Simulation summary

Compound & Symmetry & System & Method & Sn isomer shift relative to CaSnO3 or SnO2 [mm/s] & Sn quadrupole splitting [mm/s] & tin electric field gradient (Vzz) [×10²¹ V/m²] & (Vxx − Vyy)/Vzz at the Sn site \\
\hline
SnGa2Au4 & Cmmm, #65 & Sn-119 Mossbauer data & r2SCAN & 2.83 & 0.37 & -4.14 & 0.72 \\
C16H22Cl6F2N2Sn & P-1 & 119Sn Mössbauer spectrum & r²SCAN+rVV10 & 0.67 & -0.32 & 3.42 & 0.96 \\
SnIn2PdBa & I4mm, #107 & Sn-119 Mossbauer data & r2SCAN & 2.15 & 0.11 & -1.29 & 0.00 \\
Mg6GaSn & Amm2 & 119Sn Mössbauer spectrum & r2SCAN & 2.26 & -0.37 & 4.38 & 0.38 \\